Computed values

r2SCAN gives a Zn atom (neighbours O at 1.93, 1.95, 1.97 and 2.01 Å; nearest metal In at 3.11 Å; 2.96 Å from the defect) at interstitial H (charge 0; as H on metal; nearest metals In at 2.1 Å, In at 2.7 Å, In at 2.8 Å, Zn at 3.0 Å and In at 3.4 Å) in underdense amorphous InGaZnO4 of density 5.53 g/cm³ (remark: a learned potential made the glass; the isotropic part lacks core polarization; this form is never the stable one in HSE06) an isotropic value of the ⁶⁷Zn hyperfine A tensor of -8.0 MHz, a ⁶⁷Zn HFC tensor principal value of least magnitude of -7.4 MHz, a zinc-67 principal hyperfine parameter A of intermediate magnitude of -7.9 MHz and a principal value of A(⁶⁷Zn) with the largest magnitude of -8.7 MHz.